Computed values

Q: What does LDA give for tetragonal SrCaCu2Bi4 [P4mm, #99]?
A: The average volume per atom is 25 Å^3/atom.

Q: What does PET-OMat-S (machine-learned potential) give for Zr3Mo4CrN8 [P3m1] (-1.6% uniaxial strain along [0001])?
A: The average volume per atom is 11 Å^3/atom.